crystal & symmetry & method & C44 [GPa] & Hill-averaged Poisson ratio & vL (polycrystal) [km s⁻¹] & polycrystalline shear wave velocity [km s⁻¹] & Debye temperature from elastic constants [K] \\
\hline
CrHfPt6 & P4/mmm & MACE-MPA-0 (machine-learned potential) & 110.4 & 0.322 & 4.426 & 2.270 & 301.5 \\
Ag3Ti & I4/mmm & EAM (force field) & 49.84 & 0.370 & 4.099 & 1.863 & 241.8 \\
AlPt4Zn3 & I4/mmm & SevenNet-0 (machine-learned potential) & 34.86 & 0.427 & 3.826 & 1.366 & 188.3 \\
MoSi2W2 & P4/mbm & PET-OMat-S (machine-learned potential) & 138.3 & 0.342 & 5.286 & 2.589 & 354.5 \\